Simulation summary

| Crystal | Space group | Method | Calculated smallest direct gap [eV] | ρ [g/cm^3] |
|---|---|---|---|---|
| C₂₈H₂₆O₂N₈S₁₆ | P1̄, triclinic | HSE06+D3 | 1.83 | 1.66 |